Mn4LaSi2 (space group No. 136) | DFT (r2SCAN) | magnitude of the Mn quadrupole coupling constant 16.0 MHz | highest ν_NQR(Mn) 4.61 MHz | principal EFG component V_zz at the Si site -0.80 ×10²¹ V/m² | η of the EFG at Si 0.80
NiBaSb2 (space group No. 42) | r2SCAN+rVV10 | magnitude of the Ni quadrupole coupling constant 0.761 MHz | highest ν_NQR(Ni) 0.399 MHz
CsLiOs2O8 (space group C2/m) | DFT (r2SCAN) | magnitude of the Li quadrupole coupling constant 0.065 MHz | highest ν_NQR(Li) 0.033 MHz
InGa (space group Pmmm) | DFT (r2SCAN) | magnitude of the Ga quadrupole coupling constant 5.39 MHz | highest ν_NQR(Ga) 2.79 MHz
Rb2SnI2Cl2 (space group I4/mmm) | r2SCAN+rVV10 | magnitude of the Cl quadrupole coupling constant 18.6 MHz | highest ν_NQR(Cl) 9.41 MHz
IrTa3Zr2 (space group No. 194) | DFT (r2SCAN) | magnitude of the Ta quadrupole coupling constant 711 MHz | highest ν_NQR(Ta) 140 MHz
CuSm2As3O (space group No. 62) | DFT (r2SCAN) | magnitude of the O quadrupole coupling constant 0.588 MHz | highest ν_NQR(O) 0.176 MHz
Ga2PdNiLa (space group No. 129) | DFT (r2SCAN) | magnitude of the Ni quadrupole coupling constant 5.97 MHz | highest ν_NQR(Ni) 2.98 MHz | principal EFG component V_zz at the Pd site 4.28 ×10²¹ V/m² | η of the EFG at Pd 0.00 | magnitude of the Pd quadrupole coupling constant 68.3 MHz | highest ν_NQR(Pd) 20.5 MHz
ZnCs2SiTe4 (space group No. 70) | r2SCAN+rVV10 | magnitude of the Zn quadrupole coupling constant 0.488 MHz | highest ν_NQR(Zn) 0.146 MHz | principal EFG component V_zz at the Si site -0.36 ×10²¹ V/m² | η of the EFG at Si 0.21 | principal EFG component V_zz at the Te site 42.4 ×10²¹ V/m² | η of the EFG at Te 0.64
BeMgTe2 (space group No. 122) | r2SCAN+rVV10 | magnitude of the Be quadrupole coupling constant 0.026 MHz | highest ν_NQR(Be) 0.013 MHz | principal EFG component V_zz at the Te site -9.13 ×10²¹ V/m² | η of the EFG at Te 0.76
PaCu2Li2Te4 (space group No. 12) | r2SCAN+rVV10 | magnitude of the Cu quadrupole coupling constant 6.57 MHz | highest ν_NQR(Cu) 3.70 MHz
RhMnCsCl6 (space group No. 149) | r2SCAN+U+rVV10 | magnitude of the Cl quadrupole coupling constant 33.4 MHz | highest ν_NQR(Cl) 17.6 MHz
PaLi6O6 (space group No. 166) | DFT (r2SCAN) | magnitude of the O quadrupole coupling constant 1.68 MHz | highest ν_NQR(O) 0.503 MHz
In2Ba5Ge (space group No. 140) | DFT (r2SCAN) | magnitude of the Ge quadrupole coupling constant 10.1 MHz | highest ν_NQR(Ge) 1.68 MHz
RbPuGeSe3 (space group P21/m) | r2SCAN+rVV10 | magnitude of the Ge quadrupole coupling constant 39.4 MHz | highest ν_NQR(Ge) 6.52 MHz
Al2ZrSc4 (space group No. 166) | DFT (r2SCAN) | magnitude of the Al quadrupole coupling constant 2.49 MHz | highest ν_NQR(Al) 0.747 MHz